Computed values

According to r2SCAN meta-GGA, Cu₃Se₄ (C2/m) has a reflectance at 450 nm of 34 %, a reflectance at 550 nm of 51 %, a reflectance at 633 nm of 59 % and a reflectance at 650 nm of 60 %. At the r2SCAN meta-GGA level, YRh₃ (R3̄m) shows a reflectance at 450 nm of 60 %, a reflectance at 550 nm of 64 %, a reflectance at 633 nm of 68 % and a reflectance at 650 nm of 68 %. According to r2SCAN meta-GGA, Y₆PtAs₂Se₃ (C2/m) has a reflectance at 450 nm of 26 %, a reflectance at 550 nm of 22 %, a reflectance at 633 nm of 24 % and a reflectance at 650 nm of 25 %. At the r2SCAN meta-GGA level, Ba₂CaAu₄Ga₃ (P4̄m2) shows a reflectance at 450 nm of 58 %, a reflectance at 550 nm of 58 %, a reflectance at 633 nm of 60 % and a reflectance at 650 nm of 60 %. At the r2SCAN meta-GGA level, SrPt₄ZnSb (R3̄) shows a reflectance at 450 nm of 54 %, a reflectance at 550 nm of 61 %, a reflectance at 633 nm of 59 % and a reflectance at 650 nm of 59 %. At the r2SCAN meta-GGA level, Mn₂Cu₄InSn (R3̄m) shows a reflectance at 450 nm of 46 %, a reflectance at 550 nm of 47 %, a reflectance at 633 nm of 50 % and a reflectance at 650 nm of 51 %. According to r2SCAN meta-GGA, HfZr₂Rh (P4/mmm) has a reflectance at 450 nm of 51 %, a reflectance at 550 nm of 62 %, a reflectance at 633 nm of 61 % and a reflectance at 650 nm of 60 %. At the r2SCAN meta-GGA level, Ti₂Nb₂VB₆ (Cmmm) shows a reflectance at 450 nm of 46 %, a reflectance at 550 nm of 54 %, a reflectance at 633 nm of 56 % and a reflectance at 650 nm of 56 %. According to r2SCAN meta-GGA, Mg2NiRh (Fm-3m) has a reflectance at 450 nm of 56 %, a reflectance at 550 nm of 60 %, a reflectance at 633 nm of 63 % and a reflectance at 650 nm of 64 %. At the r2SCAN meta-GGA level, SrY2Mg3 (P4/mmm) shows a reflectance at 450 nm of 50 %, a reflectance at 550 nm of 51 %, a reflectance at 633 nm of 52 % and a reflectance at 650 nm of 53 %. According to r2SCAN meta-GGA, Pd₂Au₂Zn₇ (C2/m) has a reflectance at 450 nm of 64 %, a reflectance at 550 nm of 66 %, a reflectance at 633 nm of 73 % and a reflectance at 650 nm of 74 %. According to r2SCAN meta-GGA, Ti₆SiN₄ (Cmcm) has a reflectance at 450 nm of 52 %, a reflectance at 550 nm of 58 %, a reflectance at 633 nm of 60 % and a reflectance at 650 nm of 60 %.